Simulation summary

With r2SCAN+rVV10, we obtain for cubic LaTe(100) on top of cubic BP(110), coincidence cell 2 a shortest nearest-neighbor distance across the interface of 2.78 angstrom and a potential step due to the interface dipole of -2.23 eV.